[ωB97X-D3(BJ)] gas-phase SiH2Cl2 activation by Pt(CH3)2(CO) through oxidative addition to yield Pt(SiH2Cl)(CH3)2Cl(CO): Hirshfeld charge on Pt in the product = 0.38 e